First-principles data

We ran rev-vdW-DF2 on the band of the S-H stretch of hydrogen-bonded SH2 bonded to Zn (the lower in wavenumber of 2 such; one mode per cell) at the reacting site before the step S-H* + MoO2Cl2 → S-MoO2Cl* + HCl on ZB ZnS(110) at a coverage of 1 H2S per top-layer Zn (2/3 as H2S*, 1/3 as SH* + H*) (1.2 nm² surface cell) (remark: not checked against measurements) and found that its infrared band strength per cell for out-of-plane polarisation is 43 km/mol.
When interstitial silver (Ag_i) in zinc-blende AsGa in No. 216 (defect charge of +1) is calculated with r²SCAN (remark: such values missed their lab check, which had only other elements; one k-point can split like atoms by about 0.3 eV), the mean initial-state Ga 2p binding energy shift of 4 atoms at 2.6 Å from the defect centre, relative to the pristine crystal is 0.49 eV and the mean initial-state Ga 2p binding energy shift of 5 atoms at 4.7 Å from the defect centre, relative to the pristine crystal is 0.19 eV.
We ran ωB97X-D3(BJ) on the WH(O)F3···SiF(CH3)3 product complex formed by gas-phase ligand exchange between WOF4 and SiH(CH3)3 (in the singlet electronic state) and found that its length of the W–F bond that is cleaved in the reaction is 2.40 angstrom, its W–F Mayer BO (bond cleaved in the reaction) is 0.15, its length of the Si–H bond that is cleaved in the reaction is 3.76 angstrom, its Si–H Mayer BO (bond cleaved in the reaction) is 0.00, its distance between the W and H atoms that become bonded in the reaction is 1.72 angstrom and its Mayer bond order of the new W–H bond made by the reaction is 0.94.
We ran optB88-vdW//rev-vdW-DF2 on Hf(CH3OH)(MeCp)2(NH2) adsorbed on Hf/N-terminated HfN(100) (remark: the same calculation in rev-vdW-DF2 missed its lab check; some starts fell apart, so it may be short-lived) and found that its formation energy with Hf(s), CH4(g), H2O(g), NH3(g) and H2(g) as reference species is 8.54 eV.
We ran LAK on r2SCAN geometries on an O atom (bonded to 1 In and 2 Ga; 2.64 Å from the defect) at an O vacancy holding one H (charge -1; as H on metal; the missing O was bonded to 2 In, 1 Ga and 1 Zn; nearest metals Ga at 2.1 Å, In at 2.2 Å, Zn at 2.2 Å, In at 2.4 Å and Zn at 3.2 Å) in In-Ga-Zn oxide (amorphous, 1:3:2 metal atomic ratio) (remark: such values missed their lab check; a learned potential made the glass; it may ionize in a larger cell; metals trap two of the electrons, and in HSE06 such forms are almost never as stable as charge +1) and found that its electric quadrupole coupling constant C_Q of the O-17 nucleus is 5.69 MHz.
We ran HSE06-D3(BJ)//r2SCAN+rVV10 on the etch step (*O)3SiF + Cl2(g) → (*O)2SiClF + *OCl (Cl2 breaking the Si-O back bond) on amorphous SiO2 with 4.1 F per nm² (at a site where one Si atom starts bonded to F at 1.56, O at 1.61, O at 1.62, O at 1.63 Å, 1.45 nm² cell) (remark: r2SCAN+rVV10 missed its lab check on barriers; a lower path may exist; a spin crossing wasn't calculated; one patch of a glass that a learned potential made; one site of one small amorphous model; the surface is metastable, as it has a lower form) and found that its activation barrier relative to the adsorbed state is 3.75 eV, its energy of the TS referenced to the separated reactants is 3.36 eV, its reverse reaction barrier is 3.15 eV and its overall barrier (largest rise from any state to a later one) is 3.75 eV.
We ran r2SCAN+rVV10 on (Zn, Zr) co-doped layered hexagonal GaN with 16.7% Zn and 16.7% Zr on the cation sites, layers held flat (wz (0001) in-plane lattice, ε∥ = +2%, 1 SQS, Ga32Zn8Zr8N48) (remark: not checked against measurements) and found that its a-axis lattice parameter is 3.332 angstrom and its c-axis lattice parameter is 4.839 angstrom.
When the yttrium–scandium complex (Y_Zr–Sc_Zr) in baddeleyite (O2Zr) (charge -1, spin 1/2, about C1 symmetry, nucleus: Y with 7 O at 2.16 to 2.36 Å, part of the defect, 2.36 Å from the atom with the most spin) is calculated with HSE06 (remark: this charge is never the stable one; the isotropic part lacks core polarization), the isotropic hyperfine constant a of yttrium-89 is 3.61 MHz and the A_dip(⁸⁹Y) (A∥ = A_iso + 2A_dip) is 0.14 MHz.
We ran rev-vdW-DF2 on the band of the symmetric W-O stretch of O bonded to Ga and W (mixed with the Ga-O stretch of O bonded to Ga and W; one mode per cell) at the reacting site after the step O-H* + O-WF5* → (O)2WF4* + HF (earlier: WF6 binds at O-H and loses F as HF) on amorphous InGaZnO4 with 6.9 OH per nm² (1.2 nm² cell) (remark: not checked against measurements; one small patch, and a learned potential made the glass; the product may have lower forms) and found that its infrared band strength per cell for out-of-plane polarisation is 42 km/mol.
When an O atom (bonded to 2 Ga and 2 Zn; 3.49 Å from the defect) at an O vacancy holding one H (charge +1; as H on metal; the missing O was bonded to 2 Ga and 1 Zn; nearest metals Ga at 1.6 Å, Zn at 2.6 Å, Ga at 2.7 Å, Ga at 2.9 Å and Ga at 3.1 Å) in In-Ga-Zn oxide (amorphous, 1:2:1 metal atomic ratio) is calculated with LAK on r2SCAN geometries (remark: such values missed their lab check; a learned potential made the glass), the electric quadrupole coupling constant C_Q of the O-17 nucleus is -3.26 MHz.
When the Al(N(CH3)2)2Cp adsorbate on Al-terminated Ni2Al3(10-11) is calculated with RPBE//rev-vdW-DF2 (remark: the same calculation in rev-vdW-DF2 missed its lab check on binding energies; an adsorbate's ring lies on the surface, and has nearly left its metal), the harmonic free energy of adsorption at 10 Pa and 200 °C is 0.48 eV, the harmonic free energy of adsorption at 10 Pa and 300 °C is 0.85 eV and the harmonic free energy of adsorption at 10 Pa and 400 °C is 1.22 eV.
When Hf on Al's site next to N on O's site in α-Al2O3 in R-3c (charge -1, spin 1/2, about C1 symmetry) is calculated with DD-PBE0 on HSE06 geometries, the total net spin on aluminum atoms is 0.05 electrons, the total net spin on hafnium atoms is 0.64 electrons, the total net spin on nitrogen atoms is 0.00 electrons and the total net spin on oxygen atoms is 0.31 electrons.
When the band of the antisymmetric N-H stretch of weakly hydrogen-bonded NH2 bonded to Hf and Si (one mode per cell) at the reacting site after the step N-H* + HfBr4 → N-HfBr3* + HBr on β-Si3N4(0001) with 6.0 NH2/nm² and 6.0 NH/nm² (1.5 nm² surface cell) is calculated with rev-vdW-DF2 (remark: such values missed their lab check in r2SCAN+rVV10; the product may have lower forms), the harmonic vibrational frequency is 3413 cm⁻¹.
When F-43m AlAs containing 6.8×10²⁰ cm⁻³ of Ge_As defects (3.12% of As sites) (periodically repeated neutral dopants, lattice constants fixed at the undoped r2SCAN values, no SOC) is calculated with TASK on r2SCAN geometries (remark: the same calculation in HSE06 missed its lab check), the calculated ΔEg (undoped host, same hole density, jellium background) is 0.028 eV, the Drude effective mass of the pure host with as many valence-band holes on a homogeneous negative background is 0.557 m_e and the unscreened plasmon energy of the undoped host at matched hole density in a homogeneous neutralizing background is 1.30 eV.
We ran transition-state theory with Eckart tunneling on r2SCAN-D4//ωB97X-D3(BJ) on the gas-phase oxidative addition Ir(EtCp)(CO) + CH3OH → IrH(CH3O)(EtCp)(CO) (remark: the same calculation in ωB97M-V missed its lab check on rates; needs a change of spin, so may be far slower; overstated, as the saddle lies below the reactants; may be far slower at low pressure; a path in another spin may be far faster; strong spin-orbit coupling is left out) and found that its log10 of the singlet-channel high-pressure limiting rate coefficient in cm³ molecule⁻¹ s⁻¹ at 100 °C is -9.5, its log10 of the singlet-channel high-pressure limiting rate coefficient in cm³ molecule⁻¹ s⁻¹ at 200 °C is -10.4, its log10 of the singlet-channel high-pressure limiting rate coefficient in cm³ molecule⁻¹ s⁻¹ at 300 °C is -11.2 and its log10 of the singlet-channel high-pressure limiting rate coefficient in cm³ molecule⁻¹ s⁻¹ at 400 °C is -11.8.
When Ta on Ti's site in rutile TiO2 in P42/mnm (charge 0, spin 1/2, about C2v symmetry, nucleus: Ti with 6 O at 1.93 to 2.00 Å, 3.56 Å from the atom with the most spin, mean of 2 alike) is calculated with PBEsol on HSE06 geometries (remark: hardly checked against measurements for such a metal; the defect's images may have set the spin's place; much of the isotropic part may be the PAW potential's error; the orbital term is left out, and may be large), the ⁴⁷Ti Fermi contact term a_iso is -0.88 MHz.
When the ligand transfer F* + HBr → Br* + HF, which hands Br to a top Al atom (originally bonded to 6 F) on α-AlF3(01-12) at the hexacoordinated surface site (1.92 nm² supercell) is calculated with HSE06-D3(BJ)//r2SCAN+rVV10 (remark: r2SCAN+rVV10 missed its lab check on barriers; a higher saddle may lie on the way; a lower path may exist), the activation barrier relative to the adsorbed state is 1.19 eV, the energy of the TS referenced to the separated reactants is 0.27 eV, the reverse barrier from the adsorbed products is 1.41 eV and the overall activation barrier including product desorption (maximum energy increase from any state to a subsequent one) is 1.37 eV.
We ran r²SCAN on a free-standing 2.98 nm thick (001) film of TiSi2 in Fddd (with a the shortest axis and c the longest, 14 atomic layers, with 5.1 H atoms/nm² adsorbed in an ordered layer on the top face) (remark: not checked against measurements) and found that its adsorption energy per H atom relative to ½ H2 (negative = bound, no ZPE) is -0.14 eV.
When the vacancy–boron complex (v_Si–B_Si) in zinc-blende Si0.5Ge0.5 in No. 216 (alloy with ordered site occupancy, spin-only moment 2 μ_B at charge state -1, 1 μ_B at charge state -2) is calculated with DD-r2SCAN (remark: the spin is unsure; the pair isn't bound at some charges; such values missed their lab check), the E_rel (q = -1, from the q = -2 geometry) is 0.13 eV, the Huang–Rhys factor S for relaxation in charge state -1 from the geometry of charge state -2 is 9.5, the effective phonon frequency ħΩ for charge state -1 in the -1/-2 configuration coordinate diagram is 14 meV, the E_rel (q = -2, from the q = -1 geometry) is 0.14 eV, the Huang–Rhys factor S for relaxation in charge state -2 from the geometry of charge state -1 is 9.6 and the effective phonon frequency ħΩ for charge state -2 in the -1/-2 configuration coordinate diagram is 15 meV.
We ran harmonic transition-state theory on r2SCAN+rVV10//rev-vdW-DF2 on the reaction Rh(CH2CHCHCH2)(Cp)* → Rh(cyclo[CCHCHCHCH])(CH2CHCHCH2)* + H* on Rh(211) precovered with 7.9 O per nm² (supercell area of 1.78 nm²) (remark: the same calculation in rev-vdW-DF2 missed its lab check on clean surfaces' barriers; the surface itself rearranges; the layer rearranges into a higher form than its reference, and a lower one may exist; the slab's lower magnetic state isn't used; may be too fast, as any rise to the separated fragments isn't counted) and found that its base-10 logarithm of the forward reaction rate constant in s⁻¹ at 200 °C is 6.8, its base-10 logarithm of the forward reaction rate constant in s⁻¹ at 300 °C is 8.0, its base-10 logarithm of the forward reaction rate constant in s⁻¹ at 400 °C is 8.8 and its log10(reaction probability per collision from the gas) at 300 °C, site blocking by the layer ignored is 0.0.
We ran r2SCAN+rVV10 on Si2H6 adsorbed on Si(111), with one CH3 on each top Si atom (coverage 0.87 per nm², intact) and found that its substrate deformation energy E_def,sub is 0.00 eV, its adsorbate deformation energy is 0.05 eV, its interaction energy between the deformed adsorbate and the deformed surface is -0.28 eV and its non-local van der Waals contribution to the adsorption energy is -0.18 eV.
We ran ωB97M-V/SMD//B3LYP-D4 on the intermediate in the aqueous oxidation of the Si-Si bond of SiH(OH)-Si on an edge of a ten-atom cage cut from silicon and capped with H, as on a (100) face (a cluster model of silicon) by H2O2 with F⁻ (3 further explicit waters, etchant at 1 mol/L, its parts already together, multistep oxidation; at this point: adduct) and found that its Si–Si(leaving group) Wiberg bond index is 0.86, its charge of the central Si in Knizia's intrinsic atomic orbital scheme is 0.86 e and its q_IAO(leaving Si) is -0.03 e.
When the product complex of the gas-phase protolysis Rh(EtCp)(CO)2 + CH3CH2OH → Rh(CH3CH2O)(CO)2 + EtCpH (singlet; EtCpH: 1-ethylcyclopentadiene) is calculated with PBE0-D3(BJ)//ωB97X-D3(BJ) (remark: not checked against measurements), the enthalpy change from the free reactants at 298 K is 73.1 kJ mol⁻¹.
We ran HSE06 on interstitial H near the interface of SiO2 on 4H-SiC(1-100) (1.8 Å into the 4H-SiC from interface 2, bonded to 1 Si at charge +1, bonded to 1 Si at charge -1) (remark: one site in one model; includes a wider rearrangement of the stack; involves a charge that breaks a bond of the interface's own; the defect moves or rebonds away from this site; this method missed its lab check; includes rebonding) and found that its Franck–Condon level for 0 → +1 above the valence band top of 4H-SiC is -0.19 eV, its relaxation energy after the vertical transition from charge 0 to +1 is 1.10 eV and its ΔQ between the relaxed geometries of charge states +1 and 0 is 5.3 amu^½ Å.